First-principles data

Crystal & Symmetry & Functional & Result \\
\hline
Hf₂TiNi & P4mm & DFT (PBEsol) & θD from elastic constants 284.5 K \\
Li2AcBSe3S & Cm & DFT (r2SCAN) & crystal density 5.110 g/cm^3; mean nearest-neighbour distance 2.274 angstrom; unit-cell edge length a 7.739 angstrom; cell length b 9.452 angstrom; c 5.987 angstrom; lattice parameter β (conventional cell) 129.4 ° \\